DFT-r2SCAN run on AlY4S3 [Cmmm], neutral interstitial Y, 32-atom simulation cell, with respect to the elemental phases finished: E_form = 4.48 eV
DFT-PBEsol run on Al4AuNiSr2 [Pm] finished: volume per atom = 21.5 Å³/atom
OFR2 run on NbTiPb2O6 [P4/mmm], Pb-site Sb, substituted fraction x = 1/8 (remark: doubtful: it includes the strain energy of another functional's geometry) finished: energy of substitution = 2.03 eV
DFT-PBEsol run on IrZrAs [Imm2], neutral interstitial As, simulation box of 24 atoms finished: electronic density of states near the Fermi level (within about 0.4 eV) = 0.407 states/eV per atom
DFT-r2SCAN run on Nb2Ti [I4/mmm], neutral Ti vacancy, simulation box of 27 atoms finished: largest atomic shift in the host crystal = 0.219 Å
GAM run on C11b PdTi2, Pd-site As, substituted fraction x = 1/9 (remark: doubtful: it includes the strain energy of another functional's geometry) finished: energy of substitution = -0.10 eV
DFT-PBEsol run on Nb3TaLi2Na2Te8 [Cm] finished: hole effective mass mh* harmonically averaged over directions = 0.928 mₑ, E_mix (ref. NaLiNb2Te4 and NaLiTa2Te4, both P-3m1) = -0.535 meV atom⁻¹
DFT-HSE06 run on Ti3Hf3Ge2Si [P31m], neutral antisite Hf on the Ti sublattice, simulation box of 27 atoms finished: electronic density of states near the Fermi level (within about 0.4 eV) = 0.404 states/eV per atom
DFT-HSE06 run on PdBe12 [I4/mmm], Pd-site Ag, substituted fraction x = 1/4 finished: energy of substitution = 2.65 eV
r2SCAN+rVV10 run on MnNb3Se6 [P6_322], Se-site S, substituted fraction x = 1/24 finished: electronic density of states near the Fermi level (within about 0.4 eV) = 0.378 states/eV per atom, near-EF spin polarization = 40.20 %, total magnetic moment per cell = 17.38 μB, max. atomic spin moment ms = 4.327 μB
MACE-MPA-0 (machine-learned potential) run on ordered Sc2Te2.75Se0.25 [C2] finished: K0 = 30 GPa
DFT-r2SCAN run on RhZrMg2 [F-43m], Mg-site In (next to 4 Mg and 4 Zr), substituted fraction x = 1/16 finished: electronic density of states near the Fermi level (within about 0.4 eV) = 0.754 states/eV per atom
DFT-HSE06 run on GdCuGe [P63/mmc], (11-20) surface, 6.3 Å film finished: workfunction = 4.11 eV
DFT (LDA) run on CaMg3Zn8 [Cm] finished: electronic density of states near the Fermi level (within about 0.4 eV) = 0.305 states/eV per atom
HSE03 run on AlTa (110) surface [I4_1/amd], film 11.1 angstroms in thickness (remark: doubtful: it includes the strain energy of another functional's geometry) finished: surface energy γ = 2.42 J m-2
DFT-r2SCAN run on Cu3MnO4 [Fmmm] (remark: doubtful: the cells may be in different spin or electronic states, so their differences needn't come from the stated change) finished: E_mix (ref. CuO and MnO, both P42/mmc) = -74.64 meV atom⁻¹